compound  symmetry  case  theory  κph ∥ c (300 K, BTE, r2SCAN) [W/(m·K)]
OsAl2  I4/mmm  temperature: 300  DFT-r2SCAN  22.76